cubic BN [F$\bar{4}$3m, #216], Sr$_\text{B}$ by DD-RSH-CAM (remark: this charge state isn't settled) -> distance from the Sr atom to its nearest neighbour, N (charge +3) 2.04 Å, displacement of the Sr atom from the lattice site (charge +3) 0.01 Å, distance from the Sr atom to its nearest neighbour, N (charge +2) 2.03 Å, displacement of the Sr atom from the lattice site (charge +2) 0.11 Å, distance from the Sr atom to its nearest neighbour, N (charge +1) 1.98 Å, displacement of the Sr atom from the lattice site (charge +1) 0.26 Å